Simulation summary

formula	symmetry	system	method	remark	result
Ga2TeS	-	neutral S vacancy (VS) in a sheet, supercell size: 32 atoms	DFT-PBEsol	-	computed largest Eg near the Fermi energy 0.736 eV; computed HOMO-LUMO gap 0.736 eV
Nb2FePtSn2	Fdd2	P substituting for Sn, 1 in 8	DFT-PBEsol	-	computed largest Eg near the Fermi energy 0.558 eV; computed HOMO-LUMO gap 0.000 eV
Cd7HgS7Se	Cm	neutral interstitial Cd (Cd_i), supercell size: 32 atoms	RS-DDH	-	computed largest Eg near the Fermi energy 1.089 eV; computed HOMO-LUMO gap 1.089 eV
Sc3InAl3N7	Cm	neutral N vacancy (VN) (site 1 of 7), supercell size: 42 atoms	DFT-HSE06	-	computed largest Eg near the Fermi energy 1.900 eV; computed HOMO-LUMO gap 0.000 eV
Sb2AsS2	C2/m	Pd atom occupying a S lattice site (PdS) (3-fold site), 1 in every 12 substituted	r2SCANh+SOC	-	computed largest Eg near the Fermi energy 0.639 eV; computed HOMO-LUMO gap 0.639 eV
RbNa2Cu3P2	R-3m	neutral P vacancy, 32-atom cell	DFT-HSE06	-	computed largest Eg near the Fermi energy 1.311 eV; computed HOMO-LUMO gap 0.000 eV
MgHg2Te3	P3m1	-	HSEsol	-	computed largest Eg near the Fermi energy 0.438 eV; computed HOMO-LUMO gap 0.438 eV
LiRuF6	P312	neutral interstitial F (F_i), supercell size: 24 atoms	HSEsol	-	computed largest Eg near the Fermi energy 2.485 eV; computed HOMO-LUMO gap 2.485 eV; total magnetic moment per cell 8 μ_B; highest spin moment of any atom 2.257 μ_B
Al6P3As2Sb	Cm	neutral antisite As on the P sublattice (AsP) (site 2 of 3), supercell size: 72 atoms	optB88-vdW	-	computed largest Eg near the Fermi energy 1.035 eV; computed HOMO-LUMO gap 1.035 eV
AgAuGa2Se4	I-4	Mg atom occupying an Ag lattice site (MgAg), 1 in every 5 substituted	DFT-HSE06	-	computed largest Eg near the Fermi energy 0.781 eV; computed HOMO-LUMO gap 0.000 eV
LiNbO2	P6_3/mmc	Ce atom occupying a Nb lattice site (CeNb), 1 in every 8 substituted	DFT-HSE06	doubtful: the moment doesn't fit the electron count, so bands are partly filled on this k-mesh	computed largest Eg near the Fermi energy 1.246 eV; computed HOMO-LUMO gap 0.000 eV; total magnetic moment per cell 0.778 μ_B; highest spin moment of any atom 0.162 μ_B
melilite-type Be2Y2SiO7	-	neutral antisite Be on the Si sublattice (BeSi), supercell size: 48 atoms	HISS	-	computed largest Eg near the Fermi energy 6.059 eV; computed HOMO-LUMO gap 0.000 eV; total magnetic moment per cell 2 μ_B; highest spin moment of any atom 0.357 μ_B